{"compound": "lithium gadolinium chloride (LiGdCl4)", "space_group": "I41/a", "system": "at 300 K", "method": "DFT-r2SCAN", "lattice thermal conductivity within one 100 nm grain (a) [W/(m K)]": 1.1, "lattice thermal conductivity within one 100 nm grain (b) [W/(m K)]": 1.1, "lattice thermal conductivity within one 100 nm grain (c) [W/(m K)]": 1.3}
{"compound": "sodium chromium selenide (NaCrSe2)", "space_group": "R-3m", "method": "DFT-r2SCAN", "formation energy [eV/atom]": -1.1}